Simulation summary

bare Co(0001) surface, surface Co atom (bonded to 9 Co, and to O of the adsorbate; level with the adsorbate-free surface's top heavy atom; one of 3 alike) beside reacted SOCl2 (split into S (on Co), O (on Co) and 2 × Cl (on Co)), coverage 1.19 × 10¹⁴ cm⁻² by RPBE ΔSCF on r2SCAN+rVV10 geometries (remark: its calibration, in a metal, may not carry over; other products may be lower; about the mean of a spin-split line) => Co 2p3/2 BE (vs. E_F, one-point calibration to experiment) 778.31 eV